Computed values

a mean-field microkinetic model on rev-vdW-DF2 (worse than guessing on published processes) gives thermal ALD Ru on Ru(0001), pulse sequence Ru(Cp)2 → N₂O (doses: 10 Pa for 2 s then 100 Pa for 10 s, with 5 s purges) (remark: this model missed its lab check; the model has no sink for the precursor's carbon, so any that stays limits growth; no sign that the precursor is stable; rests on which adsorbates are assumed to crowd each other; the precursor may go on decomposing, so the real window may end far lower; the film may be impure) an ALD window upper limit (scan range 50–400 °C) of 400 °C.